{"formula": "thermal ALD of Ru on Ru(0001) from Ru(cymene)(tmm), then HI, then H2", "case": "doses: 10 Pa for 2 s then 100 Pa for 10 s then 100 Pa for 10 s, with 5 s purges, cymene: p-cymene, tmm: trimethylenemethane", "xc": "a mean-field microkinetic model on rev-vdW-DF2 (worse than guessing on published processes)", "remark": "this model missed its lab check; the model has no sink for the precursor's carbon, so any that stays limits growth; no growth of Ru, with solid C favoured; that may be false, as this functional puts deposition too far uphill; not yet steady", "net Ru growth per cycle at 100 °C [atoms/nm²]": 0.017, "net Ru growth per cycle at 200 °C [atoms/nm²]": 0.00}